Simulation summary

Cd4Zn2SeTe5 (P3m1) by PBEsol -> bulk modulus B_0 45 GPa
barium magnesium silicide BaMgSi3 (I-4m2) by PBEsol -> bulk modulus B_0 55 GPa
magnesium tin oxide Mg6SnO8 (Fm-3m) by PBEsol -> bulk modulus B_0 131 GPa
W-Rh compound WRh (Pmma) by PBEsol -> bulk modulus B_0 320 GPa
barium silver phosphide BaAgP (P-6m2) by r²SCAN -> bulk modulus B_0 56 GPa
In2Ga4N3Sb3 (P3m1) by PBEsol -> bulk modulus B_0 72 GPa
hafnium tantalum niobium nitride Hf2Ta3NbN6 (P-6m2) by PBEsol -> bulk modulus B_0 328 GPa
InAlTe2 (I4/mcm) by SG4 -> bulk modulus B_0 31 GPa
La-Y compound LaY4 (I4/m) by PET-OMAD-S (machine-learned potential) -> bulk modulus B_0 34 GPa
Au-Sn compound Au3Sn4 (C2/m) by r²SCAN -> bulk modulus B_0 79 GPa
Ga5PAs2Sb2 (R3m) by PET-OMAD-S (machine-learned potential) -> bulk modulus B_0 57 GPa
magnesium silicide MgSi2 (R-3m) by PET-OMAD-S (machine-learned potential) -> bulk modulus B_0 68 GPa
rubidium gold copper telluride Rb2AuCuTe2 (P-6m2) by PBEsol -> bulk modulus B_0 32 GPa
Zr2In2Ag2Te3Se3 (Pm) by PBEsol -> bulk modulus B_0 34 GPa
niobium titanium carbide NbTiC (P4/nmm) by PET-MAD-S 1.6 (machine-learned potential) -> bulk modulus B_0 182 GPa
tantalum titanium silicide TaTiSi (P-62m) by PBEsol -> bulk modulus B_0 191 GPa
ordered Sr1.75Ca0.25N (R3m) by PET-MAD-S 1.6 (machine-learned potential) -> bulk modulus B_0 28 GPa
La-Pd-Au compound LaPd2Au4 (I4/mmm) by PBEsol -> bulk modulus B_0 144 GPa
beryllium zinc selenide BeZn5Se6 (P3m1) by PET-MAD-S 1.6 (machine-learned potential) -> bulk modulus B_0 62 GPa
Zr-Pt compound Zr2Pt (Immm) by PET-OMat-S (machine-learned potential) -> bulk modulus B_0 135 GPa
Mg-Sc-Fe-Co compound Mg2Sc6FeCo3 (I4mm) by PET-OMat-S (machine-learned potential) -> bulk modulus B_0 71 GPa
calcium yttrium selenide CaY4Se7 (Cm) by PET-OMat-S (machine-learned potential) -> bulk modulus B_0 58 GPa
magnesium tantalum niobium nitride Mg3Ta2NbN6 (C2/m) by PET-OMat-S (machine-learned potential) -> bulk modulus B_0 206 GPa
CoPt3 (I4/mmm) by PBEsol -> bulk modulus B_0 266 GPa